According to MACE-MPA-0 (machine-learned potential), tetragonal Sr2ZrTiO6 (#99) has an average volume per atom of 13.7 A^3/atom.